Computed values

formula  case  functional  remark  result
reaction Al(CH3CH(CH2)CH3)2(N(CH3)2)* → Al(CH3CH(CH2)CH3)2* + N(CH3)2* on Al-terminated Al3Ta(110)  -  RPBE//rev-vdW-DF2  -  activation barrier from the adsorbed reactant 0.60 eV; energy of the transition state relative to the gas-phase reactant 0.41 eV
decomposition of surface-bound N2O to surface-bound NO and nitrogen adatom on Rh(111)  -  optB88-vdW//rev-vdW-DF2  the same calculation in rev-vdW-DF2 missed its lab check  activation barrier from the adsorbed reactant 0.19 eV; energy of the transition state relative to the gas-phase reactant -0.38 eV
reaction AlCpCl* → AlCl* + (Cp)* on Al/Rh-terminated RhAl(110)  -  RPBE//rev-vdW-DF2  -  activation barrier from the adsorbed reactant 0.20 eV
the reaction Pt(MeCp)(CH3)3* → Pt(CH3)3* + (MeCp)* on Pt(111)  -  rev-vdW-DF2  this method missed its lab check  activation barrier from the adsorbed reactant 0.48 eV; energy of the transition state relative to the gas-phase reactant -0.98 eV
reaction Al(acac)* → Al* + acac* on Al/Ir-terminated IrAl(110)  acac: acetylacetonate  RPBE//rev-vdW-DF2  -  activation barrier from the adsorbed reactant 3.12 eV
Si2H6* dissociation to 2 SiH3* on the Ni/Si termination of NiSi(111)  -  optB88-vdW//rev-vdW-DF2  the same calculation in rev-vdW-DF2 missed its lab check  activation barrier from the adsorbed reactant 0.59 eV; energy of the transition state relative to the gas-phase reactant 0.28 eV
RuH(PF3)(ads) → Ru(PF3)(ads) + H(ads) on Al-terminated RuAl(100)  -  optB88-vdW//rev-vdW-DF2  the same calculation in rev-vdW-DF2 missed its lab check  activation barrier from the adsorbed reactant 0.77 eV
the reaction CCC* → C2* + C* on Mo(110)  -  RPBE//rev-vdW-DF2  -  activation barrier from the adsorbed reactant 0.90 eV
the reaction Al(N(CH3)2)3Br* → Al(N(CH3)2)2Br* + N(CH3)2* on Al/Sc-terminated Al3Sc(111)  -  r2SCAN+rVV10//rev-vdW-DF2  the same calculation in rev-vdW-DF2 missed its lab check  activation barrier from the adsorbed reactant 0.62 eV
the reaction CCCC(CF2)O* → CCCC(CF)O* + F* on Al-terminated θ-CuAl2(001)  -  optB88-vdW//rev-vdW-DF2  the same calculation in rev-vdW-DF2 missed its lab check  activation barrier from the adsorbed reactant 0.36 eV
the reaction CH3C(CH)CHC(CH2)CH3* → CH3C(CH)CHC(CH)CH3* + H* on Ru(10-15)  -  rev-vdW-DF2  this method missed its lab check  activation barrier from the adsorbed reactant 0.34 eV
surface reaction SiH3SiHSiH3_ads → SiH3SiH_ads + SiH3_ads on NbSi2(10-12), Si termination  -  r2SCAN+rVV10//rev-vdW-DF2  the same calculation in rev-vdW-DF2 missed its lab check  activation barrier from the adsorbed reactant 0.27 eV
SiHF(ads) → SiF(ads) + H(ads) on Si-terminated CoSi2(111)  -  RPBE//rev-vdW-DF2  -  activation barrier from the adsorbed reactant 0.96 eV
reaction Ti(N(CH3)2)2(C2H4)Cl* → Ti(N(CH3)2)2Cl* + C2H4* on Al-terminated Al3Ti(110)  -  rev-vdW-DF2  this method missed its lab check; DFT didn't follow the whole path  activation barrier from the adsorbed reactant 0.61 eV
decomposition of surface-bound CH3C(CH)OH to surface-bound CH2C(CH)OH and hydrogen adatom on Cu(111)  -  RPBE//rev-vdW-DF2  -  activation barrier from the adsorbed reactant 1.65 eV
Ni(CH2CHCH)* → Ni* + CH2CHCH* on the Ni(111) surface  -  optB88-vdW//rev-vdW-DF2  the same calculation in rev-vdW-DF2 missed its lab check  activation barrier from the adsorbed reactant 0.30 eV
the reaction Si3H8* → SiH3SiH2* + SiH3* on Si-terminated MnP-type RhSi(011) (axes b < a < c)  -  optB88-vdW//rev-vdW-DF2  the same calculation in rev-vdW-DF2 missed its lab check; it probably has a faster way to split; only an estimate, as no saddle converged  activation barrier from the adsorbed reactant 0.72 eV; energy of the transition state relative to the gas-phase reactant -0.16 eV
elementary step SiCl3CH3* → SiCl2CH3* + Cl* on the Si-terminated (210) surface of TiSi (cell with b < c < a)  -  optB88-vdW//rev-vdW-DF2  the same calculation in rev-vdW-DF2 missed its lab check  activation barrier from the adsorbed reactant 0.35 eV; energy of the transition state relative to the gas-phase reactant -0.37 eV
Co(CH3N(CH3)CH2CHN(CH3)CH3)* → Co* + CH3N(CH3)CH2CHN(CH3)CH3* over the Al/Co-terminated CoAl (110) surface  -  optB88-vdW//rev-vdW-DF2  the same calculation in rev-vdW-DF2 missed its lab check  activation barrier from the adsorbed reactant 1.38 eV
surface reaction CF2CO_ads → CF2_ads + CO_ads over Ir(211)  -  r2SCAN+rVV10//rev-vdW-DF2  the same calculation in rev-vdW-DF2 missed its lab check  activation barrier from the adsorbed reactant 0.35 eV; energy of the transition state relative to the gas-phase reactant -3.65 eV
CHNH* → CNH* + H* step on ruthenium/silicon-terminated CsCl-type RuSi(110)  -  optB88-vdW//rev-vdW-DF2  the same calculation in rev-vdW-DF2 missed its lab check  activation barrier from the adsorbed reactant 0.92 eV
the reaction cyclo[CH(SiI3)CHCHCHCH]* → (Cp)* + SiI3* on Si-terminated C49-TiSi2(021) (axes a < c < b)  -  RPBE//rev-vdW-DF2  the reactant is unbound in this method, so this means little  activation barrier from the adsorbed reactant 1.05 eV
MoO2(NH3)Br* → MoO2(NH2)Br* + H* on the Mo/N-terminated β-Mo2N(001) surface  -  rev-vdW-DF2  this method missed its lab check  activation barrier from the adsorbed reactant 0.50 eV
surface reaction CH3N(CH3)CHC(CH2)O* → CH3N(CH2)CHC(CH2)O* + H* on the Ni-terminated δ-Ni2Si(100) surface (axes b < a < c)  -  rev-vdW-DF2  this method missed its lab check  activation barrier from the adsorbed reactant 1.01 eV
splitting of adsorbed N2H4 into adsorbed NH2NH and one hydrogen adatom on the nitrogen-terminated (10-11) plane of epsilon-phase TaN  -  RPBE//rev-vdW-DF2  -  activation barrier from the adsorbed reactant 0.50 eV; energy of the transition state relative to the gas-phase reactant -0.67 eV
surface reaction cyclo[CH2CH2CH2CH2CH2CH2](ads) → cyclo[CH2CH2CH2CH2CH2CH](ads) + H(ads) on tetragonal MoSi2(112) (Si termination)  -  r2SCAN+rVV10//rev-vdW-DF2  the same calculation in rev-vdW-DF2 missed its lab check  activation barrier from the adsorbed reactant 1.33 eV; energy of the transition state relative to the gas-phase reactant 0.87 eV
the reaction SiHF2* → SiHF* + F* on Si-terminated NiSi2(111)  -  optB88-vdW//rev-vdW-DF2  the same calculation in rev-vdW-DF2 missed its lab check  activation barrier from the adsorbed reactant 0.97 eV
SiF3* → SiF2* + F* on the Si-terminated tetragonal WSi2(112) surface  -  RPBE//rev-vdW-DF2  the saddle has no imaginary mode on a rigid slab  activation barrier from the adsorbed reactant 0.68 eV
the reaction (MeCp)* → cyclo[C(CH2)CHCHCHCH]* + H* on Si-terminated PtSi(011) (axes b < a < c)  -  RPBE//rev-vdW-DF2  the barrier may be too low, as DFT didn't follow the whole path  activation barrier from the adsorbed reactant 0.88 eV
reaction TaH2Cp2* → TaH2(Cp)* + (Cp)* on Si-terminated TaSi2(10-12)  -  rev-vdW-DF2  this method missed its lab check; the barrier may be far too high, as the path may not begin at the reactant's lowest pose  activation barrier from the adsorbed reactant 1.27 eV
reaction Si2H6* → 2 SiH3* on Si-terminated ZrSi2(021) (axes c < a < b)  -  RPBE//rev-vdW-DF2  a pose with a barely broken bond is lower; DFT didn't follow the whole path; the reactant is unbound in this method, so this means little  activation barrier from the adsorbed reactant 0.01 eV
the reaction Ti(HI)(NH)I2* → Ti(NH)I2* + HI* on N/Ti-terminated TiN(100)  -  rev-vdW-DF2  this method missed its lab check; the top lies below the separated reactants or products  activation barrier from the adsorbed reactant 0.05 eV